{"formula": "NaAsS2", "sg": "R-3m", "xc": "DFT (PBEsol)", "electron effective mass [m_e]": 0.22}
{"formula": "CsSiS3", "sg": "P-1", "xc": "HISS+SOC", "electron effective mass [m_e]": 0.87}
{"formula": "CuCNO", "sg": "P6_3mc", "xc": "r2SCAN+D3(BJ)", "electron effective mass [m_e]": 0.64}
{"formula": "BaIn2P2", "sg": "R-3m", "xc": "mTASK", "electron effective mass [m_e]": 0.14}
{"formula": "BaSbAsO6", "sg": "P312", "xc": "WC", "electron effective mass [m_e]": 0.43}
{"formula": "Ca4PbTe5", "sg": "I4/mmm", "xc": "WC", "electron effective mass [m_e]": 0.15}
{"formula": "ordered Sc0.625Ga0.375N", "sg": "R-3m", "xc": "DFT (PBEsol)", "electron effective mass [m_e]": 0.43}
{"formula": "TaNbAs2O10", "sg": "Amm2", "xc": "r2SCAN+D3(BJ)", "remark": "doubtful", "electron effective mass [m_e]": 1.95}